## the reaction H2O* → OH* + H* on Ir(111) precovered with 1.9 (Cp) per nm², 1.61 nm² cell
r²SCAN+rVV10//rev-vdW-DF2 results
remark: the same calculation in rev-vdW-DF2 missed its lab check on clean surfaces' barriers; the layer has a lower arrangement that the search missed; counts from the reactant's rearranged layer; the top may be too high, as its layer is in a higher form than the reactant's; it binds differently on the clean surface; the clean surface's cell may differ in width
energy of the transition state less that on the clean surface, both relative to the gas: 0.09 eV

## the reaction SiH3CH3* → SiH2CH3* + H* on Si-terminated NbSi2(10-12) precovered with 13.7 Si per nm², 1.53 nm² cell
rev-vdW-DF2 results
remark: this method missed its lab check on clean surfaces' barriers; the layer has a lower arrangement that the search missed; it binds differently on the clean surface
energy of the transition state less that on the clean surface, both relative to the gas: 1.10 eV

## surface reaction Si3H8* → SiH3SiH2SiH2* + H* over PtSi(011), Si-terminated, axes b < a < c, with a preadsorbed Cl density of 6.3 per nm², simulation cell of 1.58 nm² in the surface plane
rev-vdW-DF2 results
remark: this method missed its lab check on clean surfaces' barriers; the surface itself rearranges; it binds differently on the clean surface
energy of the transition state less that on the clean surface, both relative to the gas: 0.67 eV

## reaction Cu(hfac)(cod)* → Cu(CF3C(O)CC(CF3)O)(cod)* + H* on Al-terminated θ-CuAl2(001) precovered with 21.9 Cu per nm², 1.83 nm² cell, cod: 1,5-cyclooctadiene, hfac: hexafluoroacetylacetonate
optB88-vdW//rev-vdW-DF2 results
remark: the same calculation in rev-vdW-DF2 missed its lab check on clean surfaces' barriers; the barrier may be far too high, as the path may not begin at the reactant's lowest pose; counts from the reactant's rearranged layer; the top may be too high, as its layer is in a higher form than the reactant's; the layer is metastable; the clean surface was searched harder than the layer; it binds differently on the clean surface
energy of the transition state less that on the clean surface, both relative to the gas: 0.62 eV

## Al(CH3)3* → Al(CH3)2* + CH3* on the Al/Rh-terminated RhAl(110) surface with 15.8 preadsorbed Al atoms/nm², simulation cell of 1.01 nm² in the surface plane
rev-vdW-DF2 results
remark: this method missed its lab check on clean surfaces' barriers; the surface itself rearranges; the clean surface's value is doubtful
energy of the transition state less that on the clean surface, both relative to the gas: 0.43 eV

## the reaction Al(C2H5)3* → Al(C2H5)2* + C2H5* on Al/Ni-terminated NiAl(110) precovered with 1.2 iPr-amd per nm², 1.64 nm² cell, iPr-amd: N,N'-diisopropylacetamidinate
r²SCAN+rVV10//rev-vdW-DF2 results
remark: the same calculation in rev-vdW-DF2 missed its lab check on clean surfaces' barriers; an earlier saddle may be higher; the clean surface's cell may differ in width
energy of the transition state less that on the clean surface, both relative to the gas: 0.49 eV

## reaction SiH2I2* → SiHI2* + H* on Si-terminated IrSi(011) (axes b < a < c) precovered with 4.4 PF3 per nm², simulation cell of 1.57 nm² in the surface plane
optB88-vdW//rev-vdW-DF2 results
remark: the same calculation in rev-vdW-DF2 missed its lab check on clean surfaces' barriers; the barrier may be too low, as DFT didn't follow the whole path; it binds differently on the clean surface
energy of the transition state less that on the clean surface, both relative to the gas: 1.66 eV

## reaction Ni(CH2CHCH2)(Cp)* → Ni(CH2CHCH2)* + (Cp)* on Ni-terminated δ-Ni2Si(100) (axes b < a < c) precovered with 22.9 Ni per nm², simulation cell of 1.05 nm² in the surface plane
optB88-vdW//rev-vdW-DF2 results
remark: the same calculation in rev-vdW-DF2 missed its lab check on clean surfaces' barriers; the program warned about an electronic state; it binds differently on the clean surface
energy of the transition state less that on the clean surface, both relative to the gas: -0.76 eV

## reaction Ru(dmbd)(CO)3* → Ru(CO)3* + dmbd* on Ru(10-15) precovered with 11.8 H per nm², 1.69 nm² cell, dmbd: 2,3-dimethylbutadiene
rev-vdW-DF2 results
remark: this method missed its lab check on clean surfaces' barriers; the clean surface was searched harder than the layer; DFT didn't follow the whole path; it binds differently on the clean surface
energy of the transition state less that on the clean surface, both relative to the gas: 2.19 eV

## Si2H6(ads) → SiH3SiH2(ads) + H(ads) on Mo3Si(110) (Si termination, I precoverage 5.9 nm⁻²), simulation cell of 1.35 nm² in the surface plane
RPBE//rev-vdW-DF2 results
remark: getting through the layer probably has a higher barrier; it binds differently on the clean surface
energy of the transition state less that on the clean surface, both relative to the gas: 1.95 eV

## the reaction NiCp(NO)* → Ni(cyclo[CCHCHCHCH])(NO)* + H* on Si-terminated NiSi2(111) precovered with 2.6 N(CH3)2 per nm², 1.15 nm² cell
RPBE//rev-vdW-DF2 results
remark: the barrier may be too low, as DFT didn't follow the whole path; it binds differently on the clean surface
energy of the transition state less that on the clean surface, both relative to the gas: 1.26 eV

## the reaction MoCp2Cl2* → Mo(cyclo[CCHCHCHCH])CpCl2* + H* on Mo(110) precovered with 14.3 Zn per nm², 1.75 nm² cell
RPBE//rev-vdW-DF2 results
remark: the barrier may be too high, as the path starts above the reactants' lowest state; it binds differently on the clean surface
energy of the transition state less that on the clean surface, both relative to the gas: 1.99 eV

## reaction Ti(CH3)2Cp2* → Ti(CH3)2(Cp)* + (Cp)* on Si-terminated C54-TiSi2(111) precovered with 5.5 I per nm², simulation cell of 1.82 nm² in the surface plane
optB88-vdW//rev-vdW-DF2 results
remark: the same calculation in rev-vdW-DF2 missed its lab check on clean surfaces' barriers; DFT didn't follow the whole path; it binds differently on the clean surface
energy of the transition state less that on the clean surface, both relative to the gas: 0.32 eV

## the reaction HCOOH* → COOH* + H* on Rh(211) precovered with 1.7 (Cp) per nm², 1.78 nm² cell
r²SCAN+rVV10//rev-vdW-DF2 results
remark: the same calculation in rev-vdW-DF2 missed its lab check on clean surfaces' barriers; the barrier may be too high, as the path starts above the reactants' lowest state; the layer rearranges into a higher form than its reference, and a lower one may exist; the search may have missed a lower arrangement of the layer; the saddle is mainly another motion than the bond's breaking; the slab's lower magnetic state isn't used; the clean surface's cell may differ in width
energy of the transition state less that on the clean surface, both relative to the gas: 0.27 eV

## the reaction Si3H8* → SiH3SiH2SiH2* + H* on Ni/Si-terminated NiSi(111) precovered with 1.9 acac per nm², 1.54 nm² cell, acac: acetylacetonate
rev-vdW-DF2 results
remark: this method missed its lab check on clean surfaces' barriers; the clean surface's cell may differ in width; it binds differently on the clean surface
energy of the transition state less that on the clean surface, both relative to the gas: 0.42 eV

## SiH2Cl–H bond-breaking step SiH3Cl* → SiH2Cl* + H* on Si-terminated TaSi2(10-12) with 3.9 N(CH3)2 nm⁻² preadsorbed, simulation cell of 1.53 nm² in the surface plane
rev-vdW-DF2 results
remark: this method missed its lab check on clean surfaces' barriers; the saddle has no imaginary mode on a rigid slab; the layer rearranges into a higher form than its reference, and a lower one may exist; it binds differently on the clean surface
energy of the transition state less that on the clean surface, both relative to the gas: 0.74 eV